Calculated properties

Calculations on In1 P1 S1 Zn1 (R3m, no. 160) with r²SCAN (remark: doubtful) yield a ⟨ε∞⟩ of 7.301, a lattice thermal conductivity (κxx + κyy + κzz)/3 at 300 K of 13.50 W/m-K, a κL (⊥ c, 300 K) of 12.42 W/m-K, a c-axis lattice thermal conductivity at 300 K of 15.68 W/m-K, a Tr(κL)/3 at 300 K with zero isotopic mass variance of 13.72 W/m-K and a n_avg (long-wavelength limit, mean over directions) of 2.702.

With PET-OMat-S (machine-learned potential), we obtain for Au1 La1 Sn1 (P6_3mc, no. 186) (+2% biaxial strain in the (0001) plane) (remark: without LO-TO splitting) a highest optical phonon frequency at Γ of 140 cm^-1.

With rVV10, we obtain for As1 Cl1 Se1 (C2/m, no. 12) a min. Se–1NN distance of 2.590 angstrom and a maximum first-shell bond length around selenium of 2.618 angstrom.

Calculations on La1 S2 Sc1 (P4/mmm, no. 123) with GGA-PBEsol yield a Debye temperature ΘD from the average sound velocity of 343.9 K.

With GGA-PBEsol, we obtain for Mo3 Nb1 Pt1 Ta3 (Pmmm, no. 47) an E_f of -0.28 eV atom⁻¹.

Calculations on C1 Cr2 Ge2 La1 (P4/mmm, no. 123) with HSE (remark: doubtful: the cells may be in different spin or electronic states, so their differences needn't come from the stated change) yield an ω_max(Γ) of the simulation cell of 542.8 cm^-1.

With DFT-LDA, we obtain for Au1 Ca2 N1 Sr1 (P4/mmm, no. 123) a mean density of states in a window of roughly ±0.2 eV centred on EF of 0.526 states/eV per atom.

Calculations on Al1 Lu2 O6 Y1 (R-3, no. 148) with HSE yield a calculated electronic band gap of 5.63 eV.

With r2SCAN+SOC, we obtain for Ag1 Au1 Ni2 (Fm-3m, no. 225) a net magnetic moment μ of 0.18 μB per atom.

With r²SCAN, we obtain for NaTlS (P3m1) (remark: doubtful) an electron effective mass m* of 0.25 m_0.

With PBEsol+SOC, we obtain for TiCoGe (P-62m) a mean density of states in a window of roughly ±0.2 eV centred on EF of 0.829 states/eV per atom, a highest spin moment of any atom of 0.309 μ_B and a largest absolute orbital contribution to an atom's magnetic moment of 0.016 μ_B.

With DFT-LDA, we obtain for Ag1 In1 Se2 (R-3m, no. 166) a lowest optical phonon frequency at Γ (imaginary shown as negative) of 66.15 cm^-1.

With PBEsol+D3(BJ), we obtain for Au1 Ba2 Cu1 O4 (P4/mmm, no. 123) (-1% biaxial strain in the (100) plane) a net magnetic moment μ of 0.00 μB per atom.

With GGA-PBEsol, we obtain for Ba2 Pb1 S1 Se3 Sn1 (Pm, no. 6) (on the lattice of Ba2CaSnSe3S) an avg. NN distance rNN of 3.016 angstrom and a mean distance d_avg of the 6 nearest atoms from the Pb site of 3.050 angstrom.

Calculations on Ag2 Ga1 In1 S4 (I-42m, no. 121) with r²SCAN yield a volumetric mass density of 4.777 g cm⁻³, an avg. NN distance rNN of 2.383 angstrom, an a-axis lattice constant of 5.500 angstrom, a c-axis length of 12.15 angstrom and a mean distance d_avg of the 4 nearest atoms from the S site of 2.471 angstrom.

With GGA-PBEsol, we obtain for C1 Ta1 Ti1 (P2_1/m, no. 11) (remark: without LO-TO splitting) a highest optical phonon frequency at Γ of 676 cm^-1.